With r2SCAN+rVV10, we obtain for the band of the symmetric Mo-Cl stretch of Cl bonded to Mo (one mode per cell) at the reacting site before the step O-MoCl4* + NH3 → O-MoCl3(NH2)* + HCl (earlier: MoCl5 binds at O-H and loses Cl as HCl) on α-cristobalite SiO2(101) with 4.9 single silanols per nm² (1.6 nm² cell) (remark: not checked against measurements) an IR band intensity per simulation cell (electric field along the surface normal) of 20 km/mol. Calculations on the band of the symmetric Mo-O stretch of O bonded to Mo (one mode per cell) at the reacting site after the step O-H* + MoO2Cl2 → O-MoO2Cl* + HCl on hydroxylated MgO(111), with 13.1 bridging OH per nm² (simulation cell of 0.9 nm²) with PBEsol (remark: not checked against measurements; the product may have lower forms; rough, from few k-points) yield an infrared intensity per cell, sum of the two in-plane polarizations of 76 km/mol. Calculations on the band of the symmetric Ge-H stretch of GeH3 bonded to Si (one mode per cell) at the reacting site after the step GeH4(g) → GeH3* + H* (at two bonded surface atoms (bare Si and bare Si)) on Si(110) with adsorbed H covering the rest of the surface (simulation cell of 1.3 nm²) with PBEsol (remark: not checked against measurements; the product may have lower forms; rough, from few k-points) yield an infrared intensity per cell, sum of the two in-plane polarizations of 1.6 km/mol. Calculations on the band of the bend of OH bonded to two Hf (the 2nd highest in wavenumber of 5 such; one mode per cell) at the reacting site after the step O-H* + HfCl4 → O-HfCl3* + HCl on hydroxylated (-111) surface of monoclinic HfO2 with 2.3 terminal OH/nm² and 2.3 bridging OH/nm² (simulation cell of 1.3 nm²) with r2SCAN+rVV10 (remark: not checked against measurements; the product may have lower forms) yield an IR band intensity per simulation cell (electric field along the surface normal) of 18 km/mol. Calculations on the band of the antisymmetric Ru-O stretch of O bonded to three Ru (4 modes per cell) at the reacting site after the step O2 → O* + O* (O2 dissociates at its O-O bond) on bare Ru(0001) (1.0 nm² cell) with r2SCAN+rVV10 (remark: not checked against measurements; the product may have lower forms) yield an IR band intensity per simulation cell (electric field along the surface normal) of 0.3 km/mol. Calculations on the band of the bend of OH bonded to two Al (the 4th highest in wavenumber of 4 such; one mode per cell) at the reacting site before the step O-H* + SiMe3Cl → O-SiMe3* + HCl on (0001)-oriented α-Al2O3 with a hydroxylated surface (15.3 bridging OH sites/nm²) (simulation cell of 1.4 nm²) with PBEsol (remark: not checked against measurements; less sure, as it couples to atoms that were held) yield an IR band intensity per simulation cell (electric field along the surface normal) of 6.3 km/mol. With r2SCAN+rVV10, we obtain for the band of the antisymmetric Si-Cl stretch of Cl bonded to Si (one mode per cell) at the reacting site after the step SiH2Cl2(g) → SiHCl2* + H* (at the two atoms of one dimer (bare Si and bare Si)) on clean Si0.25Ge0.75(001)-2×1 (simulation cell of 2.5 nm²) (remark: not checked against measurements; this method's intensities are noisy on Si and Ge, and weak ones by twofold or more; the product may have lower forms) an IR band intensity per simulation cell (electric field along the surface normal) of 0.7 km/mol. Calculations on the band of the scissor of NH2 bonded to Si (5 modes per cell) on amorphous Si3N4 slab bearing 4.3 NH2 and 4.3 NH per square nanometer of surface (simulation cell of 1.2 nm²) with rev-vdW-DF2 (remark: not checked against measurements; one small patch, and a learned potential made the glass) yield an IR band intensity per simulation cell (electric field along the surface normal) of 110 km/mol.